Q: What does r2SCAN give for Sn₂InPd₂RhY₃(110) [Amm2, No. 38] (5.3 Å slab)?
A: The N(E) within ~0.2 eV of E_F is 0.701 states/eV per atom.

Q: What does HSE06 give for a neutral missing Cu atom in CuAu₃Mg₄ [R3̄m, No. 166] (32 atoms/cell)?
A: The N(E) within ~0.4 eV of E_F is 0.244 states/eV per atom.

Task: estimate the v2-sregTM result for N substituting for O (next to 2 Zr) in Ba3Zr2TaO9 [P-3m1] (1 in 18).
Answer: N(E) within ~0.4 eV of E_F 0.150 states/eV per atom

Task: estimate the r2SCAN+rVV10 result for neutral interstitial Sn in Sn₄Ni₃PdSr₂ [P4̄m2, No. 115] (30 atoms/cell).
Answer: N(E) within ~0.4 eV of E_F 0.512 states/eV per atom